DFT results

Ti16Fe15As in Fm-3m; r2SCAN; magnetic moment 0.26 μB/atom
Ni9O10 in P-1; r2SCAN+U+rVV10; E_form -1.13 eV/atom
HfZr2N4 in Pnma; HSE06; computed band gap 0.72 eV
Ag2BeSnTe4 in I-4; r2SCAN+rVV10; mean specific surface energy of the Wulff polyhedron 0.46 J/m²; ECS flatness 1; Wulff shape elongation 1.01; sphericity of the Wulff shape 0.94; 5 nm particle formation energy -0.104 eV/atom